Computed values

orthorhombic Rb₂NiAs₂ [Cmcm]
functional: hybrid DFT (HSE06)
calculated bandgap energy: 1.54 eV

orthorhombic Mn₃GeC [Cmcm]
functional: DFT (r2SCAN)
calculated bandgap energy: 0.00 eV

BaCrRuH6 [Cc]
functional: hybrid DFT (HSE06)
calculated bandgap energy: 2.05 eV

trigonal NaScGaZr₂N₅ [P3m1]
functional: hybrid DFT (HSE06)
calculated bandgap energy: 1.86 eV

rhombohedral magnesium hexafluorosilicate [R3̄]
functional: DD-r²SCANH
calculated bandgap energy: 14.99 eV

monoclinic BaTe₂O₇ [C2/c]
functional: DD-RSH-CAM with spin-orbit coupling
calculated bandgap energy: 3.61 eV

triclinic LiFeSe₂ [P1]
functional: r²SCAN+rVV10
calculated bandgap energy: 0.99 eV

tetragonal HfInGa₂ [I4/mmm]
functional: DFT (r2SCAN)
calculated bandgap energy: 0.00 eV